Calculated properties

1. MgHgZn2S4 (space group I-42m): r2SCANh calculated band gap 2.69 eV
2. NaLiZnP2O7 (space group P2_1/c, no. 14): r²SCAN magnetic moment 0.00 μB/atom
3. Hf4N5 (space group I4/m, no. 87), arsenic dissolved at low concentration: r²SCAN heat of solution of As on N's site 2.01 eV, heat of solution of As on N's site at saturation 2.09 eV, change of volume by one atom of As on N's site 13.4 Å³
4. gallium(III) telluride (Ga2Te3) (space group Cc, no. 9): HSE06 calculated least direct gap 1.51 eV
5. Sc6NpO12 (space group R-3, no. 148): r²SCAN shear modulus 71 GPa, Young's modulus 187 GPa
6. Eu5Ru2O12 (space group C2/m): HSE06 calculated least direct gap 2.04 eV
7. Sr2Ir2O7 (space group Fd-3m), (111) surface: r²SCAN adsorption energy of whole CH4 in r2SCAN -0.26 eV
8. WMn2Ni9 (space group P4/mmm, no. 123): r²SCAN shear modulus 106 GPa, Young's modulus 272 GPa